Computed values

Li₂CaGeO₄ (#121), Na_Ca defect; r2SCAN with HSE06 band edges (remark: further charges may be stable); unpaired electrons (charge 0) 1; unpaired electrons (charge -1) 0.00
perovskite LaRhO₃(001) surface, terminated by 2 O over O; r2SCAN meta-GGA; outer atoms move out from slab middle (O) -0.17 Å
Ni₃PtSi₄ (#11), dilute B_Si defect; r2SCAN meta-GGA (remark: with a chemical potential of -0.31 eV for the replaced atom); heat of solution from its element 0.95 eV
chalcopyrite CuGaS₂, Cu_Ga defect; r2SCAN with HSE06 band edges (remark: further charges may be stable); unpaired electrons (charge 0) 2; unpaired electrons (charge -1) 1; unpaired electrons (charge -2) 0.00
BaAu₂ (#191), dilute Cu impurity; r2SCAN meta-GGA (remark: it replaces Au; with a chemical potential of -0.87 eV for the replaced atom); heat of solution from its element 0.12 eV
LaIn₀.₆₂₅Sc₀.₃₇₅O₃ (#62), random substitutional alloy; r2SCAN meta-GGA; mean nearest neighbour distances (In–O) 2.17 Å; mean nearest neighbour distances (Sc–O) 2.11 Å
Cu₂BeSnSe₄ (#82), Al_Be defect; HSE06 hybrid DFT; transition level above valence band (+1/0) 1.19 eV; transition level below conduction band (+1/0) 0.01 eV
SrZnNiF6 (P-31c), (10-12) surface, ending in 2 F over 2 F and ZnNi, from the bulk band edges; r2SCAN+U; ionization potential 7.82 eV